First-principles data

- monoclinic Al2 Cu2 Mg1 Te5 (C2, no. 5): r2SCAN with spin-orbit coupling r2SCAN valence-band split-off energy 0.438 eV, spin splitting at the top of the valence band with the r2SCAN meta-GGA 3 meV, Rashba parameter at the VBM (r2SCAN) 0.19 eV Å, fraction of the valence-band-edge spin texture along a single axis (r2SCAN) 85 %, overall proportion of VBM spin polarization along one axis from r2SCAN 75 %
- SrAlSnH (P3m1): r2SCAN with spin-orbit coupling r2SCAN valence-band split-off energy 0.368 eV, spin splitting at the top of the valence band with the r2SCAN meta-GGA 0.000 meV, Rashba parameter at the VBM (r2SCAN) 0.01 eV Å, spin splitting at the bottom of the conduction band with the r2SCAN meta-GGA 1 meV, α_R (CBM, r2SCAN) 0.11 eV Å